Calculated properties

r2SCAN gives NiAu2Sn2 (I41/amd) a λ$_{dip}$ (reflectance) of 430 nm and a reflectance at the dip minimum of 54 %.
r2SCAN+rVV10 predicts that YKCs$_2$Cl$_6$ (P2$_1$/c, monoclinic) has a mean atoms-in-molecules (AIM) basin volume for Cs of 40.5 Å3, a mean atoms-in-molecules (AIM) basin volume for K of 19.8 Å3, a mean atoms-in-molecules (AIM) basin volume for Y of 13.7 Å3 and a mean atoms-in-molecules (AIM) basin volume for Cl of 36.8 Å3.
r2SCAN gives In$_3$PtSc$_3$Ge$_2$ (P$\bar{6}$2m, hexagonal) an interband ε$_2$ at 0.5 eV of 19, an interband ε$_2$ at 0.75 eV of 14, an interband ε$_2$ at 1 eV of 16, an interband ε$_2$ at 1.25 eV of 20, an interband ε$_2$ at 1.5 eV of 23 and an interband ε$_2$ at 2 eV of 24.
r2SCAN+rVV10 predicts that C$_{10}$H$_{10}$F$_4$N$_3$NbO (Cc, monoclinic) has a bulk modulus of 20 GPa.